Calculated properties

VAu2 (Cmcm) was studied in AM05 (remark: in its own antiferromagnetic order), where its magnetic moment equals 0.00 μB per atom.